First-principles data

K₂ReF₇ in C2/c; r²SCAN shifted to the HSE06 gap; zero-frequency electronic refractive index: 1.52; high-frequency relative permittivity: 2.32; 589 nm refractive index: 1.54; double refraction at long wavelengths: 0.035; birefringence at 589 nm: 0.037; Abbe number (νd): 59